DFT results

Q: What does r2SCAN give for an ordered alloy with P on 1 of 16 Mo sites in Mo (Im-3m) (Mo15P (Pm-3m), neutral cell) (remark: good to about 1 Å³)?
A: The solute-induced change in volume ΔV per atom of phosphorus, referenced to the pure matrix is -4.5 Å³.